Crystal  Space group  Case  Theory  Result
FeRh2Cd  No. 123  transition: Curie  r2SCAN linear response  mean-field Curie temperature by linear response 1131 K; Curie-Weiss temperature by linear response 1131 K; magnon bandwidth by linear response 187 meV
MnPdAs  No. 189  transition: Curie  r2SCAN linear response  mean-field Curie temperature by linear response 370 K; Curie-Weiss temperature by linear response 370 K; magnon bandwidth by linear response 67 meV; spin-wave stiffness by linear response 262 meV Å²
Mn3Co8Si5  No. 221  transition: Curie  r2SCAN linear response  mean-field Curie temperature by linear response 1566 K; Curie-Weiss temperature by linear response 1252 K; magnon bandwidth by linear response 879 meV; spin-wave stiffness by linear response 661 meV Å²
Fe4Pt  I4/m  transition: Curie  r2SCAN linear response  mean-field Curie temperature by linear response 2359 K; Curie-Weiss temperature by linear response 2359 K; magnon bandwidth by linear response 756 meV; spin-wave stiffness by linear response 481 meV Å²